Simulation summary

1. GeSi2N4 (P21/m), -3.6% biaxial strain in the (001) plane, other dimensions held: GGA-PBEsol average of the two in-plane principal stresses (tension taken as positive) -21.76 GPa